Computed values

formula  method  ΔEr on the oxide surface [eV]  log10 of the oxide selectivity  log10 of the exposure required to coat the hole, in Pa·s
BCl3, 250 °C  Ours   (PBE-D3)  -0.57  -3.17  1.42